reaction Ru(CH3CH)Cp(CO)2* → RuCp(CO)2* + CH3CH* on Ru(0001) by rev-vdW-DF2 (remark: this method puts whole depositions too far uphill) => reaction energy (each species adsorbed separately) -0.91 eV
gaseous SiHMe⁺, doublet, cation of: hydrido(methyl)silicon by ωB97X-D3(BJ) => Si-H distance (center to ligand) 1.490 Å, Si-C distance 1.825 Å, C-Si-H angle 119 degrees
Rh(CH3CH(CH2)CH3)F adsorbed on Al/Rh-terminated RhAl(110) by optB88-vdW//rev-vdW-DF2 (remark: the same calculation in rev-vdW-DF2 missed its lab check) => formation energy (against Rh(s), CH4(g), HF(g) and H2(g)) 2.17 eV
Si(111) with one H on each top Si atom, etch step (*Si)3SiH + CF2(g) → (*Si)2SiH-CF2-*Si (CF2 inserting into the Si-Si back bond), in-plane supercell area: 1.15 nm2 by ωB97M-V//r2SCAN+rVV10 with a CCSD(T) cluster correction (remark: not checked against measurements) => adsorption energy before reaction (negative if bound) -0.11 eV, reaction energy (from the separated reactants to the product) -0.99 eV